First-principles data

| crystal | symmetry | system | functional | remark | result |
|---|---|---|---|---|---|
| gas-phase reaction Sr(Me-amd)2 + H2O → Sr(OH)(Me-amd) + HMe-amd | - | Me-amd: N,N'-dimethylacetamidinato | transition-state theory on PBE0-D3(BJ) | not checked against measurements; the saddle lies below the separated products; the reactants first form a complex; the barrier from the reactants' complex may be much higher | lg(k′/s⁻¹) at 200 °C and 100 Pa coreactant partial pressure, pseudo-first-order 5.4; lg(k′/s⁻¹) at 300 °C and 100 Pa coreactant partial pressure, pseudo-first-order 6.1; lg(k′/s⁻¹) at 400 °C and 100 Pa coreactant partial pressure, pseudo-first-order 6.6 |
| wurtzite AlN with Gd on 33.3% of the cation sites | - | (0001) film at 0% biaxial strain, one quasi-random Al32Gd16N48 cell, uniform polarization reversal through the layered hexagonal structure | GGA-PBEsol | not checked against measurements | barrier height for polarization switching 341.6 meV per formula unit; energy of the polarization-reversed state with respect to the starting state, for a fixed dopant arrangement 2.2 meV per formula unit |
| GaEt3 adsorbed on hydroxylated monoclinic HfO2(-111), with 2.3 terminal OH and 2.3 bridging OH per nm² | - | adsorbed without dissociation, 0.76/nm² | r2SCAN+rVV10 | - | adsorption-induced deformation energy of the surface 0.26 eV; E_def(adsorbate) 0.32 eV; interaction energy (E_int) of the distorted fragments, adsorbate and surface -2.19 eV; nonlocal dispersion contribution to the adsorption energy -0.62 eV |
| amorphous Al2O3 with 7.2 OH per nm² | - | reaction O-H* + MoOF4 → O-MoOF3* + HF at a full inhibitor layer of acetylacetone (enol) (bound by Hacac + OH* → C5H7O2* + H2O; 3.6 per nm²), less one molecule per cell,, 1.11 nm² cell | HSE06-D3(BJ)//r2SCAN+rVV10 | not checked against measurements; one patch of a glass that a learned potential made; the slab has a lower form | reaction energy before product desorption, relative to the separated reactants -1.39 eV; reaction energy including product desorption, relative to the separated reactants -1.06 eV |
| gaseous TiCl4(CO) | - | name: carbonyltetrachlorotitanium | ωB97M-V//ωB97X-D3(BJ) | not checked against measurements | vertical ionization energy 11.46 eV; adiabatic IP 10.47 eV; VEA 2.59 eV; AEA 3.21 eV; anion vertical detachment energy 3.66 eV |
| +2 charge state of the peroxide created when holes self-trap in an amorphous InGaZnO4 model cooled at 270 K/ps | - | on atoms within a few Å of an O site at the top of the valence band, originally bonded to Zn at 1.95 Å, In at 2.10 Å, Ga at 2.12 Å, Ga at 2.13 Å | HISS | a learned potential made the glass; not checked against measurements, and a related check on crystals missed; one site in one model; includes a lasting rearrangement of the glass | transition level ε(2+/0) measured down from the CBM 2.26 eV; transition level ε(2+/0) measured from the VBM 1.13 eV |
| H interstitial in 4:2:3 (In:Ga:Zn) amorphous In-Ga-Zn oxide | - | charge -1 (hydroxyl), O–Zn bond lengths 2.01 and 2.26 Å, O–In 2.32 Å, H to next O 2.21 Å | r²SCAN | a learned potential made the glass; this method's wavenumbers just missed their lab check | ω(O-H), harmonic stretch 3660 cm^-1; oxygen–hydrogen bond length 0.970 angstrom; H Bader charge 0.54 e |
| the fcc Cu(111) / one sheet of h-BN / fcc Cu(111) junction | - | listed from the bottom up, strained by up to 0.3%, close-packed rows parallel, the two leads twinned, taking the sheet's zigzag rows | PBEsol + Landauer transport | the same calculation in r2SCAN missed its lab check on sharp joins of pure metals; an idealized interface | specific resistance (resistance × area) 9.24 fΩ m²; mean electron reflection probability 91.2 %; conductance per area from the Landauer formula 0.09873 ×10¹⁵ S/m² |
| HfO2:Mg (Pca2₁, 3.12% cation-site substitution, 1.56% of O sites vacant for charge balance) | - | ε_biax = 0%, (111) film, one Hf31MgO63 SQS, monodomain, axes: 1 long, 3 along P (P = 0 in fluorite) | r²SCAN | not checked against measurements | stiffness matrix element C44 90 GPa; stiffness matrix element C55 83 GPa; stiffness matrix element C66 124 GPa |
| outward H diffusion at Ir(100) | - | absorbed H (up to 2.15 Å deep) to adsorbed, each in its lowest-energy site, 1.7 atoms/nm², over-barrier hopping only | BEEF-vdW + harmonic transition-state theory on rescaled rev-vdW-DF2 geometries and vibrations | the real surface reconstructs, unlike this one | lg(k/s⁻¹) at 200 °C 9.7; lg(k/s⁻¹) at 300 °C 10.2; lg(k/s⁻¹) at 400 °C 10.6 |
| α-cristobalite SiO2(101) with 4.9 single silanols per nm² | - | reaction OH* + aniline → NHPh* + H2O, 1.63 nm² cell, gas at 10 Pa | transition-state theory on HSE06-D3(BJ)//r2SCAN+rVV10 | r2SCAN+rVV10 missed its lab check on sticking probabilities | log10 of the net rate per site in s⁻¹ at 150 °C, for this reaction in the absence of competing ones -11.2; log10 of the net rate per site in s⁻¹ at 250 °C, for this reaction in the absence of competing ones -9.3; log10 of the net rate per site in s⁻¹ at 350 °C, for this reaction in the absence of competing ones -8.1; log10 of the net rate per site in s⁻¹ at 450 °C, for this reaction in the absence of competing ones -7.1 |
| Mo(110) (clean surface) | - | Pt atom (bonded to 3 C, and to 3 Mo of the surface) of intact adsorbed Pt(MeCp)Me3, adsorbed at a surface density of 0.89 × 10¹⁴ per cm² | PBEsol ΔSCF on r2SCAN+rVV10 geometries | not checked against measurements; partly dissociated, with a bond stretched by over 18%; less sure for a transition metal in a compound | core-level Pt 4f7/2 binding-energy shift (relative to Pt bonded to 8 C in gaseous Pt(MeCp)Me3, after adding the adsorbate-free surface's work function) -1.70 eV |
| gas-phase dissociation AcOtBu⁺ → CH3C(O)OC(CH3)2⁺ + CH3 | - | parent molecule: tert-butyl acetate | ωB97M-V//ωB97X-D3(BJ) | not checked against measurements | ΔE_diss(0 K) 0.43 eV |
| Si(100)-(2×1):Cl with one Cl per dimer atom | - | reaction Cl* + AsH3 → AsH2* + HCl, cell footprint 1.18 nm² | HSE06-D3(BJ)//r2SCAN+rVV10 | r2SCAN+rVV10 missed its lab check on barriers | activation energy from the adsorbed state 1.01 eV; E_TS − E(separated reactants) 0.81 eV |
| surface dissociation step CH3CHNCH3* + * → CH3CNCH3* + H* on Al/Ir-terminated IrAl(110) | - | - | RPBE//rev-vdW-DF2 | - | energy barrier for the surface reaction from the adsorbed initial state 0.43 eV; E_TS relative to the gas-phase reactant 0.18 eV |
| YAl3N4 | No. 8 | ruthenium-for-aluminum substitution (Ru_Al), ordered-alloy cell, site 2a, N coordination number 4, mean interatomic distance to these N atoms 1.95 Å | r²SCAN | the spin is unsure | Ru site-projected magnetic moment inside the PAW augmentation sphere, defect charge +2 0.62 μB; Ru site-projected magnetic moment inside the PAW augmentation sphere, defect charge 0 0.71 μB; Ru site-projected magnetic moment inside the PAW augmentation sphere, defect charge -1 1.54 μB |
| gas-phase ion-pair formation e⁻ + disilazane → NSi2H6⁺ (rearranged) + H⁻ + e⁻ | - | - | PBE0-D3(BJ)//ωB97X-D3(BJ) | not checked against measurements | thermodynamic energy threshold E_thr at 0 K 9.79 eV |
| NiAl | No. 221 | Al vacancy at the (112) antiphase boundary, fault vector 1/2[11-1] | RPBE on r2SCAN geometries | not checked against measurements; may be too low, as whole planes slid | segregation energy at the site closest to the fault plane (negative = bound) -0.778 eV |
| amorphous In-Ga oxide (In:Ga = 3:1) | - | In atom (bonded to 6 O; to 7 O without the defect; 3.61 Å from the defect) at an O vacancy holding one H (charge -1; as H on metal; the missing O was bonded to 1 In and 2 Ga; nearest metals Ga at 1.8 Å, In at 2.0 Å, Ga at 2.7 Å, Ga at 3.0 Å and Ga at 3.5 Å) | r²SCAN | not checked against measurements; a learned potential made the glass; it may ionize in a larger cell; metals trap two of the electrons, and in HSE06 such forms are almost never as stable as charge +1; without the cell's charged background, about 0.2 eV higher per unit of positive charge; with the core hole its sign may differ | initial-state In 1s core-level shift (CLS) from the mean In binding energy in the defect-free film -0.14 eV; initial-state In 1s core-level binding energy shift relative to the same atom in the defect-free structure 0.10 eV |
| BN | No. 216 | 30-degree Shockley partial, 1/6⟨112⟩(111) slip system, line along ⟨110⟩, most stable core structure found, dipole array with a core–core distance of 12 Å | r²SCAN | not checked against measurements; the cell has little or no gap, so it may not be converged | most acute bond angle at the boron core 94 degrees; maximum bond angle at the B core 125 degrees |
| reaction [Pt(NH3)(H2O)3]²⁺ + NH3 ⇌ [Pt(NH3)2(H2O)2]²⁺ + H2O in aqueous solution | - | - | ωB97M-V/SMD//B3LYP-D4 with 12 explicit outer waters | this method missed its lab check; the method's mean absolute error on like measurements is 1.8 log units | common logarithm of the equilibrium binding constant at 25 °C 12.2; ΔG°_rxn(25 °C) -69.6 kJ/mol |
| lone Co adatom on an Ag-doped Co(0001) surface (1/4 of top-layer sites substituted) | - | - | RPBE | the added element's arrangement is assumed | nearest-neighbour distance to Co at the saddle point for the most facile hop 2.18 angstrom; saddle-point height over the outermost atom of the clean surface, lowest-energy hopping path 1.22 angstrom; atoms-in-molecules (AIM) charge at the saddle point of the minimum-barrier hop 0.17 e; size of the adatom's Hirshfeld spin moment at the activated state of the easiest hop 2.14 μB |
| amorphous In-Ga-Zn oxide (In:Ga:Zn = 1:1:2) | - | In atom (bonded to 6 O; 3.70 Å from the defect) at an O vacancy holding one H (charge +1; as H on metal; the missing O was bonded to 1 In, 1 Ga and 2 Zn; nearest metals Zn at 1.6 Å, In at 2.0 Å, Ga at 2.5 Å, Zn at 3.1 Å and Zn at 3.3 Å) | r²SCAN | not checked against measurements; a learned potential made the glass; includes a lasting rearrangement of the glass; without the cell's charged background, about 0.2 eV higher per unit of positive charge; with the core hole its sign may differ | initial-state In 1s core-level shift (CLS) from the mean In binding energy in the defect-free film 0.05 eV; initial-state In 1s core-level binding energy shift relative to the same atom in the defect-free structure 0.21 eV |
| Cu(111) with Pb in a quarter of its top layer | - | - | GGA-PBEsol | the added element's arrangement is assumed | work function φ 4.09 eV |